Calculated properties

| Crystal | Symmetry | Case | Functional | Remark | Result |
|---|---|---|---|---|---|
| tetragonal Ga2Al3Sb5 | #119 | - | PET-OMat-S+D3(BJ) (machine-learned potential) | without LO-TO splitting | highest zone-center phonon frequency 343 cm⁻¹ |
| orthorhombic Y2Rh4Ga3BC2 | #38 | - | DFT (r2SCAN) | - | density of states within about 0.4 eV of the Fermi level 0.452 states/eV per atom; highest zone-centre vibration of the computed cell 994.6 cm⁻¹ |
| trigonal cadmium nitride | #164 | - | r2SCAN+D3(BJ) | - | calculated band gap 0.00 eV |
| monoclinic NaY2AgSe4 | #10 | [010] axis strained uniaxially by -2% | DFT (PBEsol) | - | calculated smallest direct gap 1.650 eV |